Computed values

We ran r²SCAN on Zr5Si2Sb (I4/mcm) and found that its resistivity times mean free path along worst axis is 24.7 ×10⁻¹⁶ Ω m². When monoclinic YTi(PO<sub>4</sub>)<sub>2</sub> (C2) is calculated with r2SCAN+U, the mean spins with what they induce (Ti) is 1 μB. When cubic ScMgAuZn (F-43m) is calculated with r²SCAN, the mean Bader charge (Sc) is 1.54 e, the mean Bader charge (Mg) is 1.57 e, the mean Bader charge (Au) is -2.20 e and the mean Bader charge (Zn) is -0.92 e. When hexagonal Hf<sub>2</sub>BSb (P6<sub>3</sub>/mmc) is calculated with r²SCAN, the field gradient Vzz (Hf) is 3.51 ×10²¹ V/m², the field gradient's asymmetry (Hf) is 0.00, the quadrupole coupling size (Hf) is 286 MHz, the highest NQR line (Hf) is 61.4 MHz, the field gradient Vzz (B) is -0.01 ×10²¹ V/m² and the field gradient Vzz (Sb) is -23.0 ×10²¹ V/m². We ran r²SCAN on triclinic LaAg(SeO<sub>4</sub>)<sub>2</sub> (P-1) and found that its electron density of states mass is 0.51 m_e, its effective density of conduction states at 300 K is 9.1e+18 per cm³, its distance to the next conduction band is 1.05 eV, its hole mass is 5.2 m_e, its hole density of states mass is 9.1 m_e and its effective density of valence states at 300 K is 6.9e+20 per cm³. When monoclinic CsSbS<sub>6</sub> (P2<sub>1</sub>/c) is calculated with r2SCAN+rVV10, the hole mass (at 6° from the normal to the ab plane) is 2.1 m_e, the hole mass (along b) is 3.9 m_e and the hole mass (at 6° from a) is 5.0 m_e. We ran r²SCAN on cubic Nb<sub>6</sub>Ir<sub>7</sub>Al<sub>16</sub> (Fm-3m) and found that its field gradient Vzz (Nb) is 7.21 ×10²¹ V/m², its field gradient's asymmetry (Nb) is 0.00, its quadrupole coupling size (Nb) is 55.8 MHz and its highest NQR line (Nb) is 9.30 MHz. When monoclinic Sr<sub>3</sub>Au<sub>4</sub>Bi<sub>2</sub> (C2/m) is calculated with r2SCAN+rVV10, the electrons per atom (filled shells, Au 5d) is 9.8, the band centre from the Fermi level (filled shells, Au 5d) is -4.20 eV, the electrons per atom (filled shells, Bi 6s) is 1.8, the band centre from the Fermi level (filled shells, Bi 6s) is -10.86 eV, the electrons per atom (filled shells, Bi 6p) is 4.3 and the band centre from the Fermi level (filled shells, Bi 6p) is -2.16 eV. When cubic UNpFeIr (F-43m) is calculated with r²SCAN, the magnetisation is 0.35 T and the spin polarisation at Fermi level is 81 %. We ran r2SCAN with spin–orbit coupling on cubic Ba<sub>3</sub>AsCl<sub>3</sub> (Pm-3m) and found that its valence split off energy is 0.13 eV, its valence spin splitting is 0.00 meV, its valence spin splitting coefficient α is 0.00 eV Å, its conduction split off energy is 0.002 eV and its conduction spin splitting is 0.00 meV. When orthorhombic TiCu<sub>3</sub>Ga (Cmcm) is calculated with r²SCAN, the unscreened plasma energy of free electrons is 3.92 eV, the least unscreened plasma energy over polarisations is 3.22 eV, the lowest plasmon is 14.78 eV, the sunlight absorbed by an opaque piece is 47 %, the daylight through a 10 nm film is 30 % and the width of hyperbolic range is 0.00 eV. When Er3AlC (Pm-3m) is calculated with r²SCAN, the permittivity at 633 nm (ε1) is 12 and the permittivity at 633 nm (ε2) is 14. When Rb2ZnSnBr6 (R-3) is calculated with r2SCAN+rVV10 shifted to the HSE06 gap, the refractive index at 589 nm (across c) is 2.29 and the refractive index at 589 nm (along c) is 2.24. When BaMg2Bi2 (Fddd) is calculated with r2SCAN with spin–orbit coupling, the valence spin splitting is 0.00 meV, the valence spin splitting coefficient α is 0.00 eV Å, the conduction spin splitting is 0.00 meV and the conduction spin splitting coefficient α is 0.00 eV Å. When Li₂CdGeF₈ (Cmmm, #65) is calculated with r2SCAN shifted to the HSE06 gap, the onset of direct absorption at 1 per μm is 7.22 eV, the computed onset above band gap is 0.83 eV, the onset of direct absorption at 10 per μm is 7.88 eV, the direct absorption at 589 nm is 0.00 per μm and the efficiency of an ideal solar cell 0.5 μm thick by direct absorption is 0.0 %. We ran r²SCAN on monoclinic BaHfWN<sub>4</sub> (P2<sub>1</sub>/m) and found that its gap slope with pressure is -0.4 meV/GPa, its computed gap slope with log volume is 0.03 eV and its hydrostatic bulk modulus is 73.1 GPa. We ran r²SCAN on tetragonal CuIn<sub>2</sub>Ga<sub>8</sub> (P4/mmm) and found that its states at the Fermi level is 0.36 per eV per atom. We ran r²SCAN on tetragonal ZrCo<sub>2</sub>Ge<sub>2</sub> (I4/mmm) and found that its largest spin moment within a sphere is 0.80 μB. We ran r²SCAN on CoCrN2 (R3m) and found that its magnetisation is 0.049 T and its spin polarisation at Fermi level is -14 %. When monoclinic RbNa<sub>3</sub>Cu<sub>2</sub>P<sub>2</sub> (Pm) is calculated with r²SCAN, the hole mass (along b) is 0.55 m_e, the hole mass (normal to the ab plane) is 2.2 m_e and the hole mass (along a) is 5.3 m_e. We ran r²SCAN on monoclinic Li<sub>4</sub>RhIn (P2<sub>1</sub>/m) and found that its mean Bader charge (Li) is 0.84 e, its mean Bader charge (Rh) is -2.14 e and its mean Bader charge (In) is -1.22 e. We ran r²SCAN on FrNbF6 (P42/mcm) and found that its mean Bader basin volume (Fr) is 42.8 Å³, its mean Bader basin volume (Nb) is 8.5 Å³ and its mean Bader basin volume (F) is 17.9 Å³. When Ba2CrTiO6 (I4/mmm) is calculated with r2SCAN+U, the electrons per atom (filled shells, Ba 5p) is 5.9, the band centre from the valence band top (filled shells, Ba 5p) is -10.15 eV, the electrons per atom (filled shells, Cr 3d) is 4.0, the band centre from the valence band top (filled shells, Cr 3d) is -3.04 eV, the electrons per atom (filled shells, Ti 3d) is 2.0 and the band centre from the valence band top (filled shells, Ti 3d) is -3.21 eV. When Zr4Ru5Sn (P4/mmm) is calculated with r²SCAN, the states at the Fermi level per eV per atom of its element (Zr 4d) is 0.16, the states at the Fermi level per eV per atom of its element (Ru 4d) is 0.18, the states at the Fermi level per eV per atom of its element (Sn 5s) is 0.005 and the states at the Fermi level per eV per atom of its element (Sn 5p) is 0.075. We ran r²SCAN on K2PbF4 (Pbam) and found that its elastic constant (C44) is 15.5 GPa, its elastic constant (C55) is 15.5 GPa and its elastic constant (C66) is 13.0 GPa. We ran r2SCAN+rVV10 on hexagonal BaAgSb (P-6m2) and found that its computed band gap is 0.27 eV. We ran r2SCAN+rVV10 on monoclinic Tl<sub>2</sub>MnNp<sub>2</sub>S<sub>6</sub> (C2/m) and found that its nearest neighbours (Mn–S) is 2.60 Å, its nearest neighbours (Np–S) is 2.69 Å and its nearest neighbours (Tl–S) is 3.19 Å. When orthorhombic zirconium cobalt trihydride (Cmcm) is calculated with r²SCAN, the states at the Fermi level per eV per atom of its element (Zr 4d) is 0.50, the states at the Fermi level per eV per atom of its element (Co 3d) is 0.44 and the states at the Fermi level per eV per atom of its element (H 1s) is 0.008. We ran r²SCAN on triclinic Ag<sub>8</sub>Au<sub>2</sub>Zn<sub>3</sub> (P-1) and found that its resistivity times mean free path along worst axis is 13.5 ×10⁻¹⁶ Ω m². We ran HSE06 on KZnScCl6 (P-31c) and found that its computed band gap is 5.33 eV. We ran r2SCAN+rVV10 on ZnBeTe2 (P-4m2) and found that its quadrupole coupling size (Be) is 0.080 MHz, its highest NQR line (Be) is 0.040 MHz, its field gradient Vzz (Te) is -2.43 ×10²¹ V/m² and its field gradient's asymmetry (Te) is 0.16. We ran r2SCAN+rVV10 on tetragonal Ba<sub>2</sub>Sb (I4/mmm) and found that its unscreened plasma energy of free electrons is 2.07 eV, its least unscreened plasma energy over polarisations is 0.54 eV, its lowest plasmon is 9.01 eV, its interband onset is 0.33 eV, its sunlight absorbed by an opaque piece is 68 % and its daylight through a 10 nm film is 40 %.